Calculations on Zr substituting for Na in NaCu2 [Fd-3m] (1 in 8) with DFT (r2SCAN) yield a D(E) averaged from about 0.4 eV below to about 0.4 eV above E_F of 0.362 states/eV per atom. Calculations on a (11-20) film of ScInN2 (about 7 Å thick) with DFT (PBEsol) yield a calculated smallest valence-to-conduction band gap at the same k-point of 1.481 eV. Calculations on Lu2InSbO6 [R3] with DFT (PBEsol) yield a formation enthalpy of -2.48 eV atom⁻¹. Calculations on a Ge dopant on an As site (site 4 of 6) in indium aluminum arsenide In5AlAs6 [P1] (1 out of 12) with DFT (PBE) yield a substitution energy of 1.27 eV. Calculations on a Cl dopant on an O site (next to 2 Al, 1 Ga and 1 In) in indium gallium aluminum oxide InGaAl2O6 [Cm] (1 out of 18) with DFT (PBEsol) yield a cell length a of 12.61 Å, a b lattice parameter of 3.096 Å, a unit-cell parameter c of 6.043 Å, a doped-site bond distance d_avg, averaged over the 4 nearest neighbours of 2.479 Å and a per-atom volume change ΔV/V_0 of 6.165 %. Calculations on tungsten disulphide [P6_3/mmc] with r²SCAN+rVV10 yield a formation enthalpy of -0.97 eV atom⁻¹. As measured, it has a formation enthalpy of -259.41 kJ/mol (298 K). With DFT (PBEsol), we obtain for a S dopant on a N site (site 5 of 6) in LaBN2 [P-1] (1 out of 12) a substitution energy of 1.65 eV. Calculations on a (110)-oriented surface of Ta-Al compound TaAl [P4/mmm] (9.9 Å slab) with DFT (PBEsol) yield a D(E) averaged from about 0.2 eV below to about 0.2 eV above E_F of 0.569 states/eV per atom. Calculations on AlBNAs [Cm] with DFT (PBEsol) yield a cell length a of 9.842 Å, a b lattice parameter of 2.589 Å, a unit-cell parameter c of 5.649 Å, a ρ of 3.166 g/cm³, an average nearest-neighbor distance of 1.724 Å and an angle β between the conventional lattice vectors a and c of 112.6 °. Calculations on a hcp zinc(0001) slab (7.4 Å slab) with PBE+D3(BJ) yield a surface energy σ of 0.74 J/m^2. Experiment gives it a surface energy of 0.575 J/m² (hcp, single crystal, (0001) face, cleavage). Calculations on a S dopant on a Se site in BiCuSeO [P4/nmm] (1 out of 8) with DFT (r2SCAN) yield a cell length a of 3.916 Å, a unit-cell parameter c of 8.972 Å, a doped-site bond distance d_avg, averaged over the 4 nearest neighbours of 2.363 Å and a per-atom volume change ΔV/V_0 of -0.864 %. With HSE03, we obtain for a neutral Al vacancy in a sheet of AlN (32-atom cell) an ionisation energy of 5.89 eV.